{"formula": "In₂O(PO₄)", "sg": "P1̄", "xc": "DFT-r2SCAN", "heat of formation [eV/atom]": -2.10}
{"formula": "Ta₄VSi₃", "sg": "I4/mcm", "xc": "DFT-r2SCAN", "heat of formation [eV/atom]": -0.65}
{"formula": "Zn₅SeS₄", "sg": "I4̄", "xc": "DFT-r2SCAN", "heat of formation [eV/atom]": -0.95}
{"formula": "Zn₂SnGeAs₄", "sg": "I4̄", "xc": "DFT-r2SCAN", "heat of formation [eV/atom]": -0.24}